DFT results

Formula  System  Functional  Remark  ²⁷Al Fermi contact coupling A_iso [MHz]  Axial part b of the aluminum-27 hyperfine interaction (A∥ = A_iso + 2b) [MHz]
AlN  Pt replacing Al (PtAl), charge +2, spin 1/2, about Cs symmetry, nucleus: Al with 4 N at 1.86 to 1.90 Å, 3.23 Å from the atom with the most spin, mean of 2 alike  DD-PBE0 on HSE06 geometries  the isotropic part lacks core polarization  3.04  1.84
α-Al2O3  Cl-F pair (ClO–FO), charge -1, spin 1/2, about C1 symmetry, nucleus: Al with 5 O at 1.83 to 2.23 Å, 2.44 Å from the atom with the most spin  DD-PBE0 on HSE06 geometries  this charge is never the stable one; the isotropic part lacks core polarization  806  28.4